a free-standing (001) film of 2 cation layers cut from polar orthorhombic (Pca21) HfO2, polar axis c, with 1 × (OH⁻ added on the positive face and H⁺ added on the negative face) per 26 Å² cell
functional: HSE06 on r²SCAN+rVV10 geometries
remark: not checked against measurements; sensitive to the arrangement of H
vacuum level of the positively polarized surface relative to the negatively polarized surface: 0.30 eV

zinc-blende Si0.5Ge0.5 (No. 216), Cd incorporated on the Si sublattice, an ordered alloy, net spin 1 μB at charge -1 and 0 μB at charge -2
functional: HISS
remark: such barriers missed their lab check, and real ones can be far lower
Marcus electron-capture barrier, q = -1: 0.35 eV
Marcus barrier for hole capture in charge state -2: 0.43 eV

surface reaction IrF_ad → Ir_ad + F_ad on O/Ir(211) (O precoverage 11.0 atoms nm⁻²), 1.09 nm² cell
functional: RPBE//rev-vdW-DF2
remark: the layer rearranges into a higher form than its reference, and a lower one may exist; an adsorbed state may be short-lived; the barrier may be too high, as the path starts above the reactants' lowest state; the search may have missed a lower arrangement of the layer
transition-state energy relative to the separately adsorbed products: 0.72 eV

gaseous PMe2(hmds), hmds: bis(trimethylsilyl)amido
functional: PBE0-D3(BJ)
interatomic distance between the central phosphorus atom and the carbon atom of the ligand: 1.836 Å
interatomic distance between the central phosphorus atom and the nitrogen atom of the ligand: 1.724 Å
q(P) of the central atom, IAO: 0.71 e
q(P) of the central atom from Bader analysis: 1.76 e

α-cristobalite SiO2(101) with 4.9 single silanols per nm², etch step (*O)2SiF2 + PF5(g) → (*O)SiF3 + *OPF4 (PF5 breaking the Si-O back bond; once the site has reacted with 1 HF), 1.63 nm² cell
functional: r²SCAN+rVV10
remark: not checked against measurements
reactant adsorption energy (negative if bound): -0.34 eV
reaction energy from separated reactants to product: 0.25 eV
energy of reaction from isolated reactants to product at the most favorable site sampled: 0.09 eV

GaN, W in an interstitial position, net spin 2 μB at charge +2 and 1 μB at charge +1, in a metastable form at charge +2
functional: r2SCAN
ΔQ (+2/+1): 8.03 amu^½ Å
max. atomic displacement, +2/+1: 0.45 Å

reaction Ir(EtCp)(cod)(g) + Al(C2H5)3(g) → IrAl(s) + cyclo[C(CCH2)CHCHCHCH](g) + 7 C2H4(g) + H2(g), cod: 1,5-cyclooctadiene
functional: r²SCAN+rVV10//rev-vdW-DF2
remark: this method missed its lab check, putting depositions too far uphill
ΔE_rxn (electronic): 5.53 eV
Gibbs free energy of reaction at 200 °C and 1 bar partial pressure of each gas: -0.50 eV
Gibbs free energy of reaction at 300 °C and 1 bar partial pressure of each gas: -1.61 eV
Gibbs free energy of reaction at 400 °C and 1 bar partial pressure of each gas: -2.70 eV

amorphous phase of In-Ga-Zn-O with 4:1:1 cation stoichiometry, O atom (bonded to 3 In and 1 Zn; 3.94 Å from the defect) at an O vacancy holding two H (charge 0; as two H on metals; the missing O was bonded to 4 In; nearest metals In at 2.2 Å, In at 2.2 Å, In at 2.2 Å, In at 2.3 Å and In at 3.7 Å)
functional: r2SCAN
remark: such values missed their lab check; a learned potential made the glass; includes a lasting rearrangement of the glass
oxygen-17 quadrupolar coupling C_Q: -2.54 MHz
η (EFG): 0.66

gas-phase dissociative ionization e⁻ + Et2S2 → CH3CH2SS + C2H5⁺ + 2 e⁻, parent molecule: diethyl disulfide
functional: CCSD(T)//ωB97X-D3(BJ)
remark: not checked against measurements
0 K thermochemical threshold energy: 10.57 eV

process GeFI(g) + e⁻ → GeF(g) + I⁺(g) + 2e⁻
functional: CCSD(T)//ωB97X-D3(BJ)
remark: not checked against measurements
0 K thermochemical threshold energy: 13.06 eV

amorphous Al2O3 surface at a coverage of 7.2 OH per nm², Al atom (in C6H19AlN3; bonded to 3 N, and to O of the surface) of reacted Al(NMe2)3 (turned into C6H19AlN3 (with H from the slab, on Al and O)), coverage 0.90 per nm²
functional: HSE06 ΔSCF on r²SCAN+rVV10 geometries
remark: not checked against measurements; one small patch, and a learned potential made the glass; the surface is metastable, as it has a lower form; other products may be lower
core-level Al 2p3/2 binding-energy shift (relative to Al bonded to 3 N in gaseous Al(NMe2)3): 0.56 eV

the gas-phase dissociative ionization e⁻ + Mg(OH)(OiPr) → Mg(OH) + OiPr⁺ (rearranged) + 2 e⁻
functional: PBE0-D3(BJ)//ωB97X-D3(BJ)
remark: not checked against measurements
0 K thermochemical threshold energy: 9.48 eV

MoO2(C2H4)I on Mo(110)
functional: rev-vdW-DF2
remark: this method missed its lab check
formation energy relative to Mo(s), CH4(g), HI(g), H2O(g) and H2(g): -3.59 eV

monoclinic Ga2O3, Zr incorporated on the Ga sublattice, octahedral Ga site, charge +1, no free-carrier scattering, 1e20 defects/cm³
functional: r²SCAN + T-matrix and Boltzmann transport
remark: this method missed its lab check on dopants that give free carriers; the defect's scattering is probably a little low
average phonon-defect scattering rate at 1.5 THz: 1.1 ns⁻¹
average phonon-defect scattering rate at 2 THz: 6.7 ns⁻¹
average phonon-defect scattering rate at 3 THz: 71 ns⁻¹
average phonon-defect scattering rate at 4 THz: 73 ns⁻¹
average phonon-defect scattering rate at 6 THz: 41 ns⁻¹

monoclinic As2Se3 (P21/c), interstitial O
functional: r²SCAN+rVV10 with HSE06 band edges
remark: a lower state may be missing; such peaks were too low in GaN
photoluminescence peak energy for radiative recombination of a valence-band hole with the defect in charge state -2: 0.68 eV

C2H4 adsorbed on Si(110)-(1×1)-H with monolayer H termination of the top Si atoms, coverage 0.80 per nm², intact
functional: r²SCAN+rVV10
remark: not checked against measurements; at best metastable, as a reacted form is lower in r2SCAN+rVV10
E_ads (negative for stable adsorption): -0.16 eV

perovskite SrTiO3:Ca (4 Ca_Sr per 8 f.u.), one quasi-random cell, (110) film at -2% biaxial strain, space group Pm
functional: LDA
remark: not checked against measurements; the perovskite cell's tilts and polarity may come from its cation order; for one orientation of the dopants
total-energy difference (strained minus stress-free cell): 48.1 meV per formula unit

clean Si-terminated PtSi(100) surface (MnP-type structure), cut with its top layer 0.96 Å above the next (Pt) layer, primitive surface cell
functional: PBEsol + Boltzmann transport
remark: the same calculation in r2SCAN missed its lab check on pure metals
fraction of drift momentum lost in surface scattering, 1 - p (0 if specular): 0.223
surface-scattering contribution to the resistivity–thickness product per surface, thick-film limit, averaged over current directions: 6.72 μΩ cm nm
resistivity size-effect coefficient per surface, Δρ × t, thick-film limit, transport along [010]: 11.82 μΩ cm nm
resistivity size-effect coefficient per surface, Δρ × t, thick-film limit, transport along [001]: 1.76 μΩ cm nm
diffuse scattering fraction 1 - p before relaxation (0 for specular scattering): 0.312
(ρ_film − ρ_0)·t/2 for a thick film with two identical, totally diffuse surfaces: 30.10 μΩ cm nm

the aqueous cleavage of the Ge-Ge bond of Ge(GeH3)(OH)2-GeH3 (a cluster model of germanium) by acid hydrolysis with H3O⁺, 3 further explicit waters, etchant at 1 mol/L, direct path with no adduct
functional: LC-ωPBE-D3(BJ)/SMD//B3LYP-D4
remark: this method missed its lab check; probably too high, as the hydronium must stay beside the bond
complexation free energy at 25 °C (reactant complex minus separated reactants): 16.5 kJ/mol
Gibbs energy of the transition state relative to the separated reactants (Ge-O forms, Ge-Ge breaks and H transfer, 25 °C): 193.1 kJ/mol
Gibbs free energy of the product complex relative to the separated reactants at 25 °C: 21.2 kJ/mol

amorphous InZnO_x (In/Zn = 1/1), Zn atom (bonded to 4 O; 3.06 Å from the defect) at an O vacancy holding two H (charge +2; as one H on metal and a hydroxyl; the missing O was bonded to 4 In; nearest metals In at 1.9 Å, In at 2.2 Å, In at 2.3 Å, In at 2.3 Å and Zn at 3.5 Å)
functional: r2SCAN
remark: such values missed their lab check; a learned potential made the glass
⁶⁷Zn NMR quadrupolar coupling parameter C_Q: -24.2 MHz
η (EFG): 0.14

Au_4 supported on the 0.25 ML (2×2) phase of hcp-bound O on Ru(0001), lowest form found, unreacted with the surface
functional: r²SCAN+rVV10
remark: this method missed its lab check; a larger cell may hold a lower, longer shape; the slab's magnetism may be an artefact
energy gain per atom on clustering of isolated adatoms (positive if clustering is favourable): 0.19 eV
energy cost of splitting off one atom as an isolated adatom: 0.33 eV
energy per atom relative to the bulk metal: 0.41 eV
average binding energy per atom of the supported cluster, free-atom reference (positive = bound): 3.41 eV
energy cost of dividing into two surface-bound clusters with 2 and 2 atoms: 0.49 eV

low-density a-InGaZnO4 model with ρ = 5.53 g·cm⁻³, In atom (bonded to 6 O; to 5 O without the defect; 2.69 Å from the defect) at interstitial H (charge -1; as a hydroxyl; nearest metals In at 2.5 Å, In at 2.7 Å, Ga at 2.9 Å, In at 3.0 Å and Ga at 3.0 Å)
functional: LAK on r²SCAN geometries
remark: such values missed their lab check, which had only other elements; a learned potential made the glass; it may ionize in a larger cell; metals trap two of the electrons, and in HSE06 such forms are almost never as stable as charge +1
QCC C_Q for In-115: -313 MHz

the sublimation 2 CrO2F2(s) → Cr2F4O4(g), layered structure, space group P21/c, 4 formula units per primitive cell
functional: PBE0-D4//rev-vdW-DF2
remark: the same calculation in rev-vdW-DF2 missed its lab check on differences between like compounds; the volume may be wrong, to judge by measurements; the crystal's bond lengths may be wrong, to judge by measurements
magnitude of the static lattice energy (vibrations neglected): 114.2 kJ/mol
molar enthalpy of sublimation at T = 298 K: 108.3 kJ/mol

c-In2O3, Ni in an interstitial position
functional: r2SCAN
Bader charge of the Ni atom in charge state +4: 1.41 e
Bader charge of the Ni atom in charge state +3: 1.26 e
Bader charge of the Ni atom in charge state +2: 1.14 e